1. fluorinated α-Al2O3(0001), with 10.2 F per nm², reaction Al(acac)* + F* + Hacac(g) → Al(acac)2* + HF(g) at a top Al atom (originally bonded to 3 F and 3 O), in a rebuilt form of the surface, 1.37 nm² cell: ωB97M-V//r2SCAN+rVV10 (remark: not checked against measurements; crowded by its periodic images; the starting site has a lower form; the surface has many rebuilt forms, and lower ones may exist) energy of reaction for ligand uptake -0.71 eV
2. β-ZrF₄(100) slab with one ZrF₄ unit added, reaction Zr(hfac)2* + F* + Hhfac(g) → Zr(hfac)3* + HF(g) at the added Zr atom (originally bonded to 6 F), 1.54 nm² supercell: rev-vdW-DF2//r2SCAN+rVV10 (remark: not checked against measurements; crowded by its periodic images) energy of reaction for ligand uptake -0.06 eV
3. β-ZrF₄(100) slab with one ZrF₄ unit added, reaction Zr* + F* + Ga(NMe2)3(g) → Zr(NMe2)* + GaF(NMe2)2(g) at the added Zr atom (originally bonded to 6 F), 1.54 nm² supercell: rev-vdW-DF2//r2SCAN+rVV10 (remark: not checked against measurements) energy of reaction for ligand uptake 0.04 eV
4. amorphous AlF3, reaction Al* + F* + Sn(acac)2(g) → Al(acac)* + SnF(acac)(g) at a top Al atom (originally bonded to 5 F), 1.39 nm² cell: RPBE//r2SCAN+rVV10 (remark: not checked against measurements; one site of one small amorphous model) energy of reaction for ligand uptake -0.49 eV
5. amorphous HfO₂ surface with an F coverage of 6.7 nm⁻², reaction Hf(hfac)2* + F* + Hhfac(g) → Hf(hfac)3* + HF(g) at a top Hf atom (originally bonded to 5 F and 1 O), 1.19 nm² supercell: RPBE//r2SCAN+rVV10 (remark: not checked against measurements; a state may be metastable; crowded by its periodic images; one patch of a glass that a learned potential made; the surface is metastable, as it has a lower form) energy of reaction for ligand uptake 0.96 eV
6. fluorinated monoclinic HfO2(-111), with 18.3 F per nm², reaction Hf(OCH3)* + F* + Si(CH3)3(OCH3)(g) → Hf(OCH3)2* + SiF(CH3)3(g) at a top Hf atom (originally bonded to already come out onto the surface, 6.3 Å from its site, and has 6 F), in a rebuilt form of the surface, 1.31 nm² cell: RPBE//r2SCAN+rVV10 (remark: not checked against measurements; includes a rearrangement of the surface; the surface has many rebuilt forms, and lower ones may exist; the surface is metastable, as it has a lower form) energy of reaction for ligand uptake 0.09 eV
7. (100) HfF₄, reaction Hf* + F* + HBr(g) → HfBr* + HF(g) at a top Hf atom (originally bonded to 6 F), 1.52 nm² supercell: RPBE//r2SCAN+rVV10 (remark: not checked against measurements) energy of reaction for ligand uptake 0.40 eV
8. surface-fluorinated wurtzite ZnO(101̄0), θ(F) = 11.9 nm⁻², reaction ZnI* + F* + HI(g) → ZnI2* + HF(g) at a top Zn atom (originally bonded to 4 F and 1 O), 1.34 nm² supercell: rev-vdW-DF2//r2SCAN+rVV10 (remark: not checked against measurements; a state may be metastable; the surface is metastable, as it has a lower form) energy of reaction for ligand uptake -0.56 eV